First-principles data

Cl atom loss from gaseous WF2Cl3 to form WF2Cl2 by PBE0-D3(BJ)//ωB97X-D3(BJ) (remark: not checked against measurements) -> bond dissociation energy at 0 K 3.39 eV
the gas-phase dissociation TaOBr2 → TaBr2 + O by ωB97M-V//ωB97X-D3(BJ) (remark: not checked against measurements; a ground state's spin is unsure) -> bond dissociation energy at 0 K 8.06 eV